First-principles data

C₈H₅KO₄ (space group Pca2₁) by r2SCAN+rVV10 → gap slope with pressure -18.2 meV/GPa, calculated gap slope with log volume 0.28 eV, calculated least direct gap slope with log volume 0.28 eV, hydrostatic bulk modulus 15.3 GPa
SrPt₂In₂ (space group C2/m) by r2SCAN → mean Bader basin volume (Sr) 19.4 Å³, mean Bader basin volume (Pt) 26.4 Å³, mean Bader basin volume (In) 23.6 Å³